Calculated properties

[LDA] PbMgPF [P4/nmm, no. 129]: elastic stiffness constant C33 = 74.14 GPa, elastic stiffness constant C44 = 21.22 GPa, Poisson's ratio (Hill) = 0.319
[GGA-PBEsol] LaRu3Ni2 [P6/mmm]: elastic stiffness constant C33 = 314.3 GPa, elastic stiffness constant C44 = 73.80 GPa, Poisson's ratio (Hill) = 0.367, isotropic aggregate V_P = 5.247 km/s, v_t (polycrystal) = 2.407 km/s, Debye temperature Θ_D from the average sound velocity = 323.0 K
[r²SCAN] SrPdSb₃ [I4mm, no. 107]: elastic stiffness constant C33 = 89.98 GPa, elastic stiffness constant C44 = 13.73 GPa, Poisson's ratio (Hill) = 0.403, isotropic aggregate V_P = 3.406 km/s, v_t (polycrystal) = 1.374 km/s, Debye temperature Θ_D from the average sound velocity = 153.7 K
[GGA-PBEsol] ZnAl₂GeN₄ [I4̄2m, no. 121]: elastic stiffness constant C33 = 270.2 GPa, elastic stiffness constant C44 = 157.7 GPa, Poisson's ratio (Hill) = 0.264, isotropic aggregate V_P = 8.445 km/s, v_t (polycrystal) = 4.785 km/s, Debye temperature Θ_D from the average sound velocity = 715.0 K
[GGA-PBEsol] InGa₂AlAs₄ [P4̄2m, no. 111]: elastic stiffness constant C33 = 102.2 GPa, elastic stiffness constant C44 = 47.43 GPa, Poisson's ratio (Hill) = 0.266, hardness (Vickers, empirical estimate) = 5.557 GPa, isotropic aggregate V_P = 4.798 km/s, v_t (polycrystal) = 2.709 km/s
[r2SCAN+D3(BJ)] CH₄N₂S [P4/nmm, no. 129]: elastic stiffness constant C33 = 57.27 GPa, elastic stiffness constant C44 = 5.94 GPa, Poisson's ratio (Hill) = 0.334
[r²SCAN] Ba4HgPb2 [R-3m], on the lattice of Sr4HgPb2: elastic stiffness constant C33 = 60.66 GPa, elastic stiffness constant C44 = 13.41 GPa, Poisson's ratio (Hill) = 0.336, isotropic aggregate V_P = 2.842 km/s, v_t (polycrystal) = 1.414 km/s, Debye temperature Θ_D from the average sound velocity = 140.8 K
[r²SCAN] La2Pd4P3 [I-4m2]: elastic stiffness constant C33 = 217.2 GPa, elastic stiffness constant C44 = 43.63 GPa, Poisson's ratio (Hill) = 0.325, isotropic aggregate V_P = 5.009 km/s, v_t (polycrystal) = 2.549 km/s, Debye temperature Θ_D from the average sound velocity = 319.2 K
[rVV10] La₂Sb₂Te₃ [R3̄m, no. 166]: elastic stiffness constant C33 = 60.21 GPa, elastic stiffness constant C44 = 10.08 GPa, Poisson's ratio (Hill) = 0.338, isotropic aggregate V_P = 2.695 km/s, v_t (polycrystal) = 1.332 km/s, Debye temperature Θ_D from the average sound velocity = 136.6 K
[r²SCAN] SrWNiAs₂ [I4̄m2, no. 119]: elastic stiffness constant C33 = 99.18 GPa, elastic stiffness constant C44 = 16.66 GPa, Poisson's ratio (Hill) = 0.361, isotropic aggregate V_P = 3.784 km/s, v_t (polycrystal) = 1.765 km/s, Debye temperature Θ_D from the average sound velocity = 217.4 K
[r²SCAN] InB2NSb2 [P3m1], on the lattice of GaB2NSb2: elastic stiffness constant C33 = 305.6 GPa, elastic stiffness constant C44 = 45.41 GPa, Poisson's ratio (Hill) = 0.298, isotropic aggregate V_P = 5.906 km/s, v_t (polycrystal) = 3.167 km/s, Debye temperature Θ_D from the average sound velocity = 415.9 K
[GGA-PBEsol] PtMn₇ [P6̄m2, no. 187]: elastic stiffness constant C33 = 589.1 GPa, elastic stiffness constant C44 = 159.8 GPa, Poisson's ratio (Hill) = 0.273, isotropic aggregate V_P = 6.943 km/s, v_t (polycrystal) = 3.882 km/s, Debye temperature Θ_D from the average sound velocity = 580.0 K
[GGA-PBEsol] Pb₄S₃ [R3̄m, no. 166]: elastic stiffness constant C33 = 76.33 GPa, elastic stiffness constant C44 = 22.34 GPa, Poisson's ratio (Hill) = 0.348, isotropic aggregate V_P = 2.921 km/s, v_t (polycrystal) = 1.410 km/s, Debye temperature Θ_D from the average sound velocity = 158.7 K
[GGA-PBEsol] TlLaIn₂Cl₆ [R3, no. 146]: elastic stiffness constant C33 = 11.12 GPa, elastic stiffness constant C44 = 4.59 GPa, Poisson's ratio (Hill) = 0.404, v_t (polycrystal) = 0.865 km/s, Debye temperature Θ_D from the average sound velocity = 89.87 K
[r²SCAN] BAl₃SbAs₃ [P3m1, no. 156]: elastic stiffness constant C33 = 186.1 GPa, elastic stiffness constant C44 = 34.89 GPa, Poisson's ratio (Hill) = 0.276, hardness (Vickers, empirical estimate) = 5.861 GPa, isotropic aggregate V_P = 5.537 km/s, v_t (polycrystal) = 3.079 km/s
[GGA-PBEsol] Ir₈Co [I4/mmm, no. 139]: elastic stiffness constant C33 = 619.3 GPa, elastic stiffness constant C44 = 268.4 GPa, Poisson's ratio (Hill) = 0.245, isotropic aggregate V_P = 5.622 km/s, v_t (polycrystal) = 3.266 km/s, Debye temperature Θ_D from the average sound velocity = 451.3 K